Computed values

interstitial H in loosely packed, low-density amorphous InGaZnO₄ (5.24 g/cm³), simulation cell of 168 atoms, sample ID 1
functional: DD-PBE0
remark: a learned potential made the glass; not checked against measurements
transition level below conduction band (+1/-1, between each charge's most stable site, counting only the hydride at -1): 0.14 eV
transition level below conduction band (+1/-1, between each charge's most stable site): 0.49 eV

substitutional As at the Al site 5.5 Å below the Al-terminated γ-TiAl(110) surface, orientation given in four-atom-cell notation
functional: RPBE on rescaled rev-vdW-DF2 geometries
remark: the same calculation in rev-vdW-DF2 missed its lab check on pure metals
substitution energy (As taken from gaseous AsH3 minus 3/2 H2, Al returned to solid Al): -0.50 eV

the aqueous cleavage of the Mo-O bond of MoO2(OH)-OMoO2OH (a cluster model of MoO3) by HF2⁻ with NH4⁺, 3 further explicit waters, etchant at 1 mol/L, its parts already together, a path on which the metal first binds the new group
functional: r2SCAN-D4/SMD//B3LYP-D4
remark: this method missed its lab check; the metal has fewer neighbors than in many solids, so may react far more easily than its film; the metal may hold too few waters; ωB97M-V's barriers on metals are below measured ones; forms with a further bridge, which can be much lower, were left out
Gibbs energy barrier at 25 °C (largest rise from the reactants or any minimum reached first): 19.8 kJ/mol
log10 of the Eyring rate per bond in s⁻¹ (25 °C, 1 mol/L of preassociated etchant): 9.3

Hf₂Si₂O₅N₂ glass, reaction Si-N + HF → Si-F + H-N of one molecule with one Si-N bond, at one 1.69 Å bond picked for a low transition state, with the attacked Si bonded to 3 O and 1 N, and the leaving N to 1 Si and 3 Hf at angles of 95°, 97° and 138° to the bond, in the product
functional: r2SCAN+rVV10
remark: a learned potential made the glass; other bonds change too; the molecule falls apart with no barrier; the attacked bond doesn't fully break
distance from the attacked Si to the leaving N: 1.75 Å
distance from the attacked Si to the molecule's F: 1.81 Å
distance from the molecule's F to the transferred H: 2.24 Å
distance from the leaving N to the transferred H: 1.04 Å

elementary step CCCC* → 2C2* on the Ru(0001) surface
functional: optB88-vdW//rev-vdW-DF2
remark: not checked against measurements
reaction energy (each species adsorbed separately): -0.18 eV

aqueous cleavage of the Si-O bond of Si(OPO(OH)2)(OSiH3)2-OSiH3 (a cluster model of SiO2) by OH⁻, 3 added explicit waters, c(etchant) = 1 mol/L, along the associative path
functional: LC-ωPBE-D3(BJ)/SMD//B3LYP-D4
remark: this method missed its lab check
Gibbs energy of the reactant complex relative to the separated reactants (25 °C): -74.5 kJ/mol
Gibbs energy of the first transition state relative to the separated reactants (Si-O forms and H transfer, 25 °C): -42.2 kJ/mol
Gibbs energy of the intermediate relative to the separated reactants (adduct, 25 °C): -55.6 kJ/mol
Gibbs energy of the second transition state relative to the separated reactants (Si-O breaks and H transfer, 25 °C): -33.1 kJ/mol
Gibbs energy of the product complex relative to the separated reactants (25 °C): -78.8 kJ/mol

an O vacancy with added 2 H near the interface of amorphous Al2O3 on amorphous InGa3Zn2O8, 5.2 Å into the amorphous Al2O3 from interface 1
functional: HISS
remark: one site in one model; a metastable level in HSE06; the same calculation in HSE06 missed its lab check
transition level above valence band of amorphous InGa3Zn2O8 (+1/0): 2.65 eV

CaTiO₃ in the perovskite structure with 3 La and 3 Al substituting for Ca and Ti, respectively, per 8 f.u., single SQS, relaxed to zero stress
functional: DFT-PBEsol
remark: not checked against measurements; the perovskite cell's tilts and polarity may come from its cation order
energy relative to 0.625 perovskite CaTiO3 + 0.375 perovskite LaAlO3: 51.9 meV per formula unit

NH₂/NH-terminated β-Si₃N₄(0001) (6.0 NH₂ nm⁻², 6.0 NH nm⁻²), reaction N-WCl4* + NH3 → N-WCl3(NH2)* + HCl (co-reactant's ligand exchange; following N-H* + WCl5 → N-WCl4* + HCl; the grafted W is bonded to one N of the surface; one surface proton has also moved), 1.50 nm² surface cell
functional: rev-vdW-DF2//r2SCAN+rVV10
remark: not checked against measurements
adsorption energy before reaction (negative if bound): -0.88 eV
reaction energy (from the separated reactants to the separated products): 0.70 eV
reaction energy (from the separated reactants to the separated products, at the best site found): 0.55 eV
reaction energy (from the separated reactants to the adsorbed products, before desorption): 0.06 eV
desorption energy of the gaseous product: 0.63 eV

the reaction Al(CH3)F* → AlF* + CH3* on Al-terminated Al3Ta(110)
functional: rev-vdW-DF2
remark: the saddle has no imaginary mode on a rigid slab
Al-C distance in the transition state (breaking bond): 4.04 Å
zero-point correction to the forward barrier: -0.02 eV

the gas-phase reaction CH2CHOH → C2H2 + H2O
functional: RPBE//PBE0-D3(BJ)
remark: not checked against measurements
reaction enthalpy at 298 K: 118.8 kJ/mol

gas-phase reaction WO2Cl2 + H2 → WO2HCl + HCl
functional: r2SCAN-D4//PBE0-D3(BJ)
remark: not checked against measurements
reaction enthalpy at 298 K: 128.8 kJ/mol